Computed values

crystal & space group & system & theory & remark & result & experimental value \\
\hline
ZrNbC2 & R-3m & - & PBEsol & - & volume 11.8 Å³ per atom & - \\
corundum-type In2O3 & R-3c & - & revPBE & - & energy of formation -1.39 eV per atom & formation enthalpy = -925.92 kJ/mol (α, 298 K) \\
tetragonal NaZnAs & P4/nmm & +0.75% biaxial strain in the (001) plane & SevenNet-l3i5 (machine-learned potential) & - & volume 21.1 Å³ per atom & - \\
rhombohedral GaInO3 & R-3c & - & PBEsol & doubtful & hole mass (harmonic mean over directions) 1.199 m_e & - \\
trigonal ordered AlTe0.25Se0.25S0.5 & P3m1 & at 3 GPa & r²SCAN+D3(BJ) & - & volume 22.9 Å³ per atom & - \\
cubic HfSe2 & Pa-3 & - & PBE+D3(BJ) & - & elastic Debye temperature 235.7 K & - \\
monoclinic Sn5Si2C3 & Cm & - & PBEsol & doubtful & density of states within about 0.2 eV of the Fermi level 0.362 states/eV per atom & - \\
rhombohedral PtFe & R-3m & -3% biaxial strain in the (0001) plane & PBEsol & not the ground state & density of states within about 0.4 eV of the Fermi level 1.189 states/eV per atom; largest spin moment on one atom 2.258 μB; mean in-plane stress, positive in tension -17.32 GPa & unstrained PtFe (CuAuI type, P4/mmm): ordered moment = 2.8 μB (for Fe, 300 K, ordered, moment parallel to c, neutron diffraction) \\
monoclinic ordered ZnS0.6Se0.4 & Cm & +1% uniaxial strain along [001] & r²SCAN & - & longest distance from S to its first shell of neighbours 2.358 Å; mean transverse strain -0.235 % & - \\
monoclinic PtNi3SiGe3 & Pm & -0.8% biaxial strain in the (001) plane & PET-OMat-S (machine-learned potential) & - & energy relative to the unstrained cell 1.113 meV/atom; mean in-plane stress, positive in tension -1.565 GPa & - \\
Sc2BN3 & P4/mmm & - & PBEsol & without LO-TO splitting & top optical phonon 926 cm⁻¹ & - \\
orthorhombic GeSi5 & Imm2 & at 6 GPa & LDA & without LO-TO splitting & top optical phonon 543 cm⁻¹ & - \\
Sr4MnSn3O12 & P4/mmm & - & PBE+U & - & volume 13.4 Å³ per atom & - \\
trigonal ordered Hg0.5Cd0.5Se & P3m1 & - & MS2 & - & volume 29.0 Å³ per atom & - \\
orthorhombic MnFeF4 & Cmmm & - & HSE06 & - & net moment 0.17 μB per atom & - \\
orthorhombic ZnSiN2 & Pna21 & +1.5% uniaxial strain along [100] & MACE-MPA-0 (machine-learned potential) & - & energy relative to the unstrained cell 2.130 meV/atom; uniaxial stress, positive in tension 4.297 GPa & - \\
monoclinic ordered In0.875Ga0.125Te0.5Se0.5 & Pm & -1% uniaxial strain along [100] & r²SCAN+D3(BJ) & - & energy relative to the unstrained cell 0.567 meV/atom; uniaxial stress, positive in tension -0.551 GPa & - \\
tetragonal BaCu2O2 & I41/amd & -4.5% biaxial strain in the (100) plane & r²SCAN & - & density 6.220 g/cm³; mean distance to the nearest neighbour 1.938 Å; longest distance from Ba to its first shell of neighbours 3.013 Å; strain normal to the (100) plane 5.222 % & - \\
Mn3Fe3Sn2 & P-6m2 & - & PBEsol & - & volume 13.2 Å³ per atom & - \\
monoclinic Ti4Cr3N7 & C2/m & - & PBEsol & - & net moment 0.41 μB per atom & - \\
15R-SiC & R3m & - & mBJ & - & mean electron mass 0.38 electron masses & electron mass = 1 m_e (15R) \\
trigonal HfTaAlC & P-3m1 & P-3m1 order with 17% unlike pairs & PBEsol & - & density of states within about 0.4 eV of the Fermi level 0.303 states/eV per atom & - \\
trigonal LuF3 & P-3c1 & - & r²SCAN+rVV10 & - & computed smallest direct gap 9.031 eV & - \\
Ga4N3P & P3m1 & - & r²SCAN & - & volume 13.3 Å³ per atom & - \\
SnGe4SeTe4 & Cm & -1% biaxial strain in the (010) plane & r²SCAN & - & volume 27.7 Å³ per atom & - \\
hexagonal ordered Ni2Si0.25Ge0.75 & P-6m2 & at 12 GPa & PBE & - & change in volume -5.663 % & - \\
CrVO4-type PVO4 & Cmcm & -1.2% uniaxial strain along [100] & PBE & not the ground state & net moment 0.33 μB per atom & - \\
SnSi7 & Cm & - & r²SCAN & - & computed smallest direct gap 0.588 eV & - \\
orthorhombic TaNbO5 & Pmm2 & +0.5% uniaxial strain along [001] & SevenNet-0+D3(BJ) (machine-learned potential) & doubtful & volume 12.7 Å³ per atom & - \\
InSeBr & Pnma & - & LDA & - & computed smallest direct gap 0.919 eV & - \\
orthorhombic InSbSeTe2 & Imm2 & - & rev-vdW-DF2 & - & energy of formation -0.19 eV per atom & - \\
cubic InS & Fm-3m & - & PET-OMat-S (machine-learned potential) & - & energy of formation -0.41 eV per atom & InS (Pnnm): formation enthalpy = -138.1 kJ/mol (298.15 K) \\